At the DFT-HSE06 level, an Au dopant on a Si site (Au(Si)) in beta-trisilicon tetranitride in P63/m (charge 0, spin 1/2, about C1 symmetry, nucleus: Si with 4 N at 1.69 to 1.74 Å, 1.69 Å from the atom with the most spin, the higher in isotropic coupling's size of 2 such) (remark: the ground state is unsure; the isotropic part lacks core polarization) shows a smallest-magnitude principal value of the ²⁹Si hyperfine tensor of 9.66 MHz, a ²⁹Si hyperfine parameter A2 (principal values ordered by magnitude) of 14.2 MHz and a largest-magnitude principal value of the ²⁹Si hyperfine tensor of 14.4 MHz.